Compound & Case & Theory & Remark & Result \\
\hline
monolayer GaS on a polar monolayer of α-In2Se3-type Ga2S3 & 1×1 on 1×1 cells, the polar layer strained to fit, the polar layer's dipole towards GaS, which lies on its fourfold side & rev-vdW-DF2 with spin-orbit coupling & not checked against measurements & vacuum-aligned VBM (top-side vacuum, at fractional distance 0.31 from Γ to M) -5.512 eV; wavefunction weight on layer 1 from the bottom at the valence band edge Ev 100 %; wavefunction weight on layer 2 from the bottom at the valence band edge Ev 0.00 %; conduction band edge at Γ with respect to the vacuum level above the slab -4.051 eV; layer-resolved CBM weight (layer 1, numbered bottom to top) 32 %; layer-resolved CBM weight (layer 2, numbered bottom to top) 68 % \\
an SnS-type monolayer of SnTe & at +1% biaxial strain, relaxed from a polar start & DFT-LDA & not checked against measurements & VBM relative to the vacuum level above -4.233 eV; conduction band edge with respect to the vacuum level above the slab -3.659 eV \\
single NbOCl₂ sheet adopting the NbOI₂ crystal structure & -4% in-plane biaxial strain, relaxed starting from a polar phase & r2SCAN+rVV10 & not checked against measurements; it has no polar well & VBM at S relative to the vacuum level above -6.305 eV; conduction band edge at Γ with respect to the vacuum level above the slab -5.241 eV \\
4-layer stack of H-MoTe2 in AbA BaB AcA CaC stacking & anion positions in capital letters, lowest atomic plane first & rev-vdW-DF2 with spin-orbit coupling & not checked against measurements & VBM at K relative to the vacuum level above -4.960 eV; wavefunction weight on layer 1 from the bottom at the valence band edge Ev 0.00 %; wavefunction weight on layer 2 from the bottom at the valence band edge Ev 0.00 %; wavefunction weight on layer 3 from the bottom at the valence band edge Ev 8 %; wavefunction weight on layer 4 from the bottom at the valence band edge Ev 92 %; E_CBM(0.60 Γ→K) − E_vac (top side) -4.184 eV \\
5-layer stack of BN in Ab Ca Ac Ba Ab stacking & anion positions in capital letters, lowest atomic plane first & optB86b-vdW & not checked against measurements & VBM relative to the vacuum level above -6.009 eV; conduction band edge with respect to the vacuum level above the slab -1.889 eV \\
5-layer stack of GaSe in AbbA BccB CaaC AbbA BccB stacking & anion positions in capital letters, lowest atomic plane first & r2SCAN+rVV10 & not checked against measurements & valence-band maximum (VBM) energy referenced to the upper vacuum level, at a fraction 0.04 of the path from Γ to K -5.469 eV; wavefunction weight on layer 1 from the bottom at the valence band edge Ev 7 %; wavefunction weight on layer 2 from the bottom at the valence band edge Ev 22 %; wavefunction weight on layer 3 from the bottom at the valence band edge Ev 33 %; wavefunction weight on layer 4 from the bottom at the valence band edge Ev 27 %; wavefunction weight on layer 5 from the bottom at the valence band edge Ev 10 % \\
monolayer GaS on a polar monolayer of α-In2Se3 & 2×2 on √3×√3 cells, rotated by 30°, the polar layer strained to fit, the polar layer's dipole away from GaS, which lies on its sixfold side & r2SCAN+rVV10 & not checked against measurements & valence band maximum relative to the vacuum above (at 0.62 of the way from Γ to M in the supercell's folded zone) -6.379 eV; wavefunction weight on layer 1 from the bottom at the valence band edge Ev 17 %; wavefunction weight on layer 2 from the bottom at the valence band edge Ev 83 %; conduction band minimum at the supercell Γ point relative to the vacuum level above -5.595 eV; layer-resolved CBM weight (layer 1, numbered bottom to top) 95 %; layer-resolved CBM weight (layer 2, numbered bottom to top) 5 % \\
bilayer of MoSSe (Se-Mo-S from the bottom) on MoSSe (S-Mo-Se from the bottom) in AbA BaB stacking & anion positions in capital letters, lowest atomic plane first & optB86b-vdW & not checked against measurements & VBM relative to the vacuum level above -6.035 eV; conduction band edge with respect to the vacuum level above the slab -4.765 eV \\